DFT results

| compound | symmetry | case | functional | remark | substitution energy E_sub [eV] |
|---|---|---|---|---|---|
| ZnK2Ge2O6 | C2221 | substitutional mercury impurity at the zinc site (Hg_{Zn}), substituted fraction x = 1/4 | PBEsol+D3 | doubtful: it includes the strain energy of another functional's geometry | 2.54 |
| MgCdSSe | Cm | Cu substituting for Mg (next to 1 S and 3 Se), 1 in 8 | r2SCAN meta-GGA | - | 3.21 |
| In3Ga5P7As | Pmm2 | Pb substituting for Ga (site 4 of 5), 1 in 10 | MACE-MPA-0 (machine-learned potential) | - | 1.59 |
| Hf6PtSn intermetallic | Pm-3 | substitutional silver impurity at the platinum site (Ag_{Pt}), substituted fraction x = 1/4 | r2SCAN meta-GGA | - | 2.30 |